Task: estimate the r2SCAN+rVV10 with HSE06 band edges result for Ga on Sn's site in 4H-SnS2 (P63mc).
Answer: free-to-bound emission linewidth at room temperature (electron capture in charge state 0) 0.42 eV